Relaxed structures from a DFT study of perovskite CaTiO3 with 1 Bi for Ca and 1 K for Ca in 8 formula units; lowest arrangement found, stress-free

They can include metastable forms, forms that only their symmetry keeps from distorting, and reference structures, such as a clean host or a free molecule. Many lattices were held, and may come from another functional. Learned potentials proposed many of the starting structures, and made any amorphous part.

A crystal, started in the perovskite structure (BiCa6KTi8O24), relaxed in PBEsol with the lattice free:
{"group": "Pm", "cell": {"a": 7.687, "b": 7.605, "c": 7.793, "beta": 90.11}, "sites": [["Bi", "1b", 0.9932, 0.5, 0.5491], ["Ca", "1a", 0.0008, 0, 0.0209], ["Ca", "1a", 0.4715, 0, 0.4845], ["Ca", "1a", 0.9999, 0, 0.5516], ["Ca", "1b", 0.4977, 0.5, 0.4934], ["Ca", "1b", 0.4997, 0.5, 0.0618], ["Ca", "1b", 0.9808, 0.5, 0.0135], ["K", "1a", 0.5, 0, 0.0039], ["O", "1a", 0.2076, 0, 0.7829], ["O", "1a", 0.2433, 0, 0.2118], ["O", "1a", 0.7652, 0, 0.21], ["O", "1a", 0.7954, 0, 0.7844], ["O", "1b", 0.2645, 0.5, 0.2795], ["O", "1b", 0.2742, 0.5, 0.6903], ["O", "1b", 0.728, 0.5, 0.6895], ["O", "1b", 0.746, 0.5, 0.2766], ["O", "2c", 0.0011, 0.2985, 0.7655], ["O", "2c", 0.0015, 0.2594, 0.1963], ["O", "2c", 0.2148, 0.209, 0.4923], ["O", "2c", 0.2841, 0.2931, 0.9905], ["O", "2c", 0.5, 0.2167, 0.7022], ["O", "2c", 0.5034, 0.2449, 0.2837], ["O", "2c", 0.7186, 0.2956, 0.9882], ["O", "2c", 0.7929, 0.2153, 0.4951], ["Ti", "2c", 0.2376, 0.2472, 0.2602], ["Ti", "2c", 0.2581, 0.2524, 0.7653], ["Ti", "2c", 0.7363, 0.2478, 0.7623], ["Ti", "2c", 0.7517, 0.2435, 0.2658]]}

A crystal, started in the perovskite structure (BiCa6KTi8O24), relaxed in r2SCAN+rVV10 with the lattice free:
{"group": "Pmm2", "cell": {"a": 7.61, "b": 7.687, "c": 7.807}, "sites": [["Bi", "1d", 0.5, 0.5, 0.4492], ["Ca", "1a", 0, 0, 0.5162], ["Ca", "1b", 0, 0.5, 0.4508], ["Ca", "1b", 0, 0.5, 0.9794], ["Ca", "1c", 0.5, 0, 0.5078], ["Ca", "1c", 0.5, 0, 0.9395], ["Ca", "1d", 0.5, 0.5, 0.9845], ["K", "1a", 0, 0, 0.9966], ["O", "2e", 0.2165, 0, 0.295], ["O", "2e", 0.246, 0, 0.7192], ["O", "2f", 0.2584, 0.5, 0.8002], ["O", "2f", 0.2984, 0.5, 0.2376], ["O", "2g", 0, 0.26, 0.7896], ["O", "2g", 0, 0.2944, 0.2154], ["O", "2h", 0.5, 0.2274, 0.3105], ["O", "2h", 0.5, 0.2414, 0.7214], ["O", "4i", 0.2098, 0.2846, 0.5063], ["O", "4i", 0.2952, 0.2203, 0.011], ["Ti", "4i", 0.245, 0.2566, 0.7366], ["Ti", "4i", 0.2497, 0.239, 0.236]]}

A crystal, started in the perovskite structure (BiCa6KTi8O24), relaxed in LDA with the lattice free:
{"group": "Pm", "cell": {"a": 7.624, "b": 7.55, "c": 7.66, "beta": 90.08}, "sites": [["Bi", "1b", 0.9916, 0.5, 0.545], ["Ca", "1a", 0.0001, 0, 0.5504], ["Ca", "1a", 0.0016, 0, 0.0195], ["Ca", "1a", 0.4657, 0, 0.4832], ["Ca", "1b", 0.4981, 0.5, 0.4933], ["Ca", "1b", 0.4995, 0.5, 0.0604], ["Ca", "1b", 0.9764, 0.5, 0.0125], ["K", "1a", 0.4997, 0, 0.0018], ["O", "1a", 0.2075, 0, 0.7837], ["O", "1a", 0.2451, 0, 0.2126], ["O", "1a", 0.7647, 0, 0.2095], ["O", "1a", 0.7967, 0, 0.7854], ["O", "1b", 0.2642, 0.5, 0.2819], ["O", "1b", 0.2755, 0.5, 0.6912], ["O", "1b", 0.7278, 0.5, 0.6909], ["O", "1b", 0.7479, 0.5, 0.2786], ["O", "2c", 0.0014, 0.2991, 0.7685], ["O", "2c", 0.0014, 0.2587, 0.195], ["O", "2c", 0.2139, 0.209, 0.4943], ["O", "2c", 0.2864, 0.2926, 0.9931], ["O", "2c", 0.5004, 0.2158, 0.7008], ["O", "2c", 0.5034, 0.246, 0.2856], ["O", "2c", 0.7177, 0.2958, 0.9909], ["O", "2c", 0.7963, 0.2172, 0.4967], ["Ti", "2c", 0.2379, 0.248, 0.2573], ["Ti", "2c", 0.257, 0.2527, 0.7635], ["Ti", "2c", 0.7365, 0.2471, 0.7604], ["Ti", "2c", 0.7507, 0.2435, 0.2631]]}
